- splitting of chemisorbed AlBrI3 into adsorbed AlBrI2 and an iodine adatom on Al-terminated Al3Ti(110): optB88-vdW//rev-vdW-DF2 (remark: the same calculation in rev-vdW-DF2 missed its lab check) transition-state energy relative to the adsorbed reactant 0.78 eV
- dissociation of adsorbed CHNH2 into adsorbed CHNH and H on the Al/Rh-terminated RhAl(110) surface: harmonic transition-state theory on RPBE//rev-vdW-DF2 log10(k1/s⁻¹), forward step, T = 200 °C 5.8, log10(k1/s⁻¹), forward step, T = 300 °C 7.1, log10(k1/s⁻¹), forward step, T = 400 °C 8.0, lg(k_rev/s⁻¹) at 300 °C, site-normalised, unit coverages 5.5
- free pair of neutral niobium atoms, most stable electronic state found, E = 0 for the dissociated atoms: scalar-relativistic ωB97M-V (remark: not checked against measurements) interatomic potential at 0.3 Å 10167.3 eV, interatomic potential at 0.35 Å 6867.6 eV, interatomic potential at 0.4 Å 4893.4 eV, interatomic potential at 0.45 Å 3446.8 eV, interatomic potential at 0.5 Å 2466.9 eV, interatomic potential at 0.6 Å 1372.3 eV
- reduced-density amorphous InGaZnO4 (ρ = 5.53 g cm⁻³), Ga atom (bonded to 4 O at 1.80 to 1.90 Å) (the higher in coupling of 2 such), pristine, quenched model 1: HSE06 on r²SCAN geometries (remark: such values missed their lab check; a learned potential made the glass) ⁷¹Ga quadrupolar coupling constant C_Q 21.7 MHz
- amorphous multicomponent oxide with In, Ga and Zn cations in a mole ratio of 1:1:4, O atom (bonded to 1 In and 3 Zn; 2.67 Å from the defect) at an O vacancy (charge +2; the missing O was bonded to 4 Zn; nearest metals Zn at 2.0 Å, Zn at 2.1 Å, Zn at 2.2 Å, Zn at 2.8 Å and Zn at 3.3 Å): LAK on r²SCAN geometries (remark: such values missed their lab check; a learned potential made the glass) ¹⁷O QCC (C_Q) -1.24 MHz
- amorphous Ga-Zn mixed oxide with a molar Ga-to-Zn ratio of 1:5, O atom (neighbours Zn at 1.83 Å (which has 3 O), Zn at 1.90 Å (4 O), Zn at 1.94 Å (4 O); 2.76 Å from the defect) at an O vacancy holding one H (charge +1; as H on metal; the missing O was bonded to 1 Ga and 2 Zn; nearest metals Ga at 1.9 Å, Zn at 2.0 Å, Zn at 2.6 Å, Zn at 2.8 Å and Zn at 2.9 Å): r²SCAN (remark: not checked against measurements; a learned potential made the glass; includes a lasting rearrangement of the glass; without the cell's charged background, about 0.2 eV higher per unit of positive charge; with the core hole its sign may differ) initial-state O 1s core-level shift (CLS) from the mean O binding energy in the defect-free film -0.43 eV, change in the atom's initial-state O 1s binding energy on introducing the defect 0.51 eV
- free-standing (111) slab of monoclinic (P21/c) ZrO2 with 5 cation layers, 3 HCl adsorbed on each surface per 49 Å² cell: r²SCAN on r²SCAN+rVV10 geometries (remark: not checked against measurements) surface energy σ (mean of both faces, relative to the crystal and free HCl at 0 K) 0.03 J/m², E_rel w.r.t. monoclinic P21/c bulk and HCl(g) at 0 K 8.8 meV per cation, ΔE per adsorbed HCl with respect to the clean film (negative when adsorption is favored) -1.349 eV
- tetragonal Ti2N (space group P42/mnm), V_N–F complex, F coordinated by 6 Ti: r²SCAN shortest F-Ti interatomic distance 2.12 Å, off-centre distance of fluorine from the closest ideal nitrogen site (vacated) 0.00 Å
- NH2/NH-terminated amorphous Si3N4 (4.3 NH2/nm², 4.3 NH/nm²), (cyclopentadienyl)tris(dimethylamido)hafnium adsorbed on a full inhibitor layer of benzotriazole (bound by benzotriazole + NH2* → C6H4N3* + NH3; 3.4 per nm²), less one molecule per cell,, 1.16 nm² slab cell, gas phase at 10 Pa: transition-state theory on rev-vdW-DF2//r²SCAN+rVV10 (remark: not checked against measurements; one patch of a glass that a learned potential made; the slab has a lower form; with estimated vibrations) log10 θ_mol,eq (fractional, non-reactive) at 250 °C -8.3
- rutile GeO2, F–N defect pair (F_O–N_O), charge 0, atom: N with 3 Ge at 1.81 to 1.85 Å, part of the defect: HSE06 ΔSCF on r²SCAN geometries (remark: such values missed their lab check) N 1s core-level binding energy shift relative to substitutional N on the O site in charge state -1 0.79 eV
- bare (111) face of copper, reaction HfCpCl3 → Hf(C5H5)Cl2* + Cl* (HfCpCl3 = trichloro(cyclopentadienyl)hafnium), supercell area of 0.88 nm²: r²SCAN+rVV10 dTS(Hf–Cl) of the bond cleaved in the reaction 2.96 Å, lower limit of the transition-state imaginary frequency 42 cm^-1, zero-point energy of the transition state less that of the separated reactants -0.01 eV
- Si(111) with each topmost Si atom capped by a single H, band of the rock of CH3 bonded to Si (mixed with the antisymmetric Si-C stretch of CH3 bonded to Si; the 3rd highest in wavenumber of 3 such; 3 modes per cell) at the reacting site after the step Si-H* + SiMe3(NMe2) → Si-SiMe3* + HNMe2, simulation cell of 1.2 nm²: GGA-PBEsol (remark: the product may have lower forms) harmonic band position averaged over modes with intensities as weights 668 cm^-1
- α-cristobalite SiO2(101) with 4.9 single silanols per nm², reaction Y-O-H* + Hf(NMe2)4 → Y-O-Hf(NMe2)3* + HNMe2 (next cycle's ligand exchange; following O-H* + YCp3 → O-Y(C5H5)2* + CpH and then O-Y(C5H5)2* + H2O → O-Y(C5H5)(OH)* + CpH and then O-Y(C5H5)(OH)* + H2O → O-Y(OH)2* + CpH; the grafted Y is bonded to three O and one OH of the surface), 1.63 nm² cell: rev-vdW-DF2//r²SCAN+rVV10 (remark: not checked against measurements; a surface group had already gained or lost an atom, unlike in the equation; includes a rearrangement after desorption; other bonds change too; the reference surface relaxed to a lower form; the starting fragment isn't quite the equation's) desorption energy E_des (gaseous product) -0.57 eV
- the reaction SiI* → I* + Si* on Si-terminated hexagonal MoSi2(10-11): r²SCAN+rVV10//rev-vdW-DF2 (remark: the same calculation in rev-vdW-DF2 missed its lab check; the barrier may be too low, as DFT didn't follow the whole path) transition-state energy relative to the adsorbed reactant 0.49 eV
- fcc Ir(111)/H (6.9 atoms/nm²)/fcc Ir(111) interface, written bottom/top, close-packed rows ∥, the two leads aligned with each other: LAK + Landauer transport (remark: the same calculation in r2SCAN missed its lab check on sharp joins of pure metals; an idealized interface) ASR (area-specific resistance) 0.137 fΩ m², average reflection probability R 20.2 %, Landauer G/A 1.480 ×10¹⁵ S/m²
- SiIN(C(CH3)(NCH(CH3)2))(CH(CH3)2)* decomposition to SiI* and iPr-amd* on NiSi(111) with Ni/Si termination, iPr-amd: N,N'-diisopropylacetamidinate: RPBE//rev-vdW-DF2 (remark: not checked against measurements; the surface itself rearranges) reaction energy relative to isolated adsorbed species, without coadsorbate interactions -1.21 eV